Calculated properties

monoclinic Y₆PtSe₅ (C2/m) was studied in r2SCAN, where its C46 equals 14.8 GPa.